First-principles data

## ZnMg3O4 (P4/mmm), -4.5% uniaxial strain along [100]
LDA results
volume: 8.9 Å³/atom

## CdSr2O2ClBr (I4mm)
MACE-MPA-0 (machine-learned potential) results
volume: 21.5 Å³/atom

## Al2In2N3As (Cmm2)
PET-OMat-S (machine-learned potential) results
volume: 15.9 Å³/atom

## Cd2SnS3 (P-3m1)
PET-OMAD-S (machine-learned potential) results
bulk modulus: 70 GPa

## In2CdPt9 (P-3m1)
PBEsol results
longitudinal speed of sound in a polycrystal: 4.200 km/s
transverse speed of sound in a polycrystal: 1.975 km/s
elastic Debye temperature: 263.5 K

## AuAg2K3Cl6 (C2/m)
r2SCAN results
mean electronic relative permittivity: 2.321
long-wavelength refractive index (mean over directions): 1.524

## CuAg (Fd-3m)
PBEsol results
volume: 14.2 Å³/atom

## GaAlSc (Cmcm)
HSE06 results
elastic Debye temperature: 447.4 K

## Mo2PtB2 (Immm), on the lattice of Mo2CoB2
r2SCAN results
phonon-limited resistivity at 300 K: 18.6 μΩ cm

## BaTe (barium telluride) (P6_3/mmc)
r2SCAN results
elastic constant C33: 69.67 GPa
elastic constant C44: 18.43 GPa
Poisson's ratio (Hill average): 0.271
longitudinal speed of sound in a polycrystal: 3.193 km/s
transverse speed of sound in a polycrystal: 1.789 km/s
elastic Debye temperature: 168.2 K

## La2Pt2Hg (Immm)
r2SCAN results
remark: doubtful: it relaxed to a cell whose proportions differ from the given one's by over 8%
lowest optical phonon at the zone centre (negative if imaginary): 23.21 cm⁻¹

## MgCu2GeTe4 (I-42m), at 4 GPa
LDA results
calculated smallest direct gap: 0.265 eV

## Mg3Pt6Co2Ni (C2/m)
PBEsol+SOC results
calculated band gap: 0.00 eV

## Mg4SrLa (F-43m)
r2SCAN results
formation energy: -0.12 eV/atom

## InCuTi2 (P4/mmm), on the lattice of Ti2PdIn
HISS results
remark: doubtful
net magnetic moment: 0.57 μB/atom

## TiZrCl6 (Fm-3m)
SevenNet-l3i5 (machine-learned potential) results
remark: not the ground state
Poisson's ratio (Hill average): 0.286
longitudinal speed of sound in a polycrystal: 5.364 km/s
transverse speed of sound in a polycrystal: 2.938 km/s
elastic Debye temperature: 311.2 K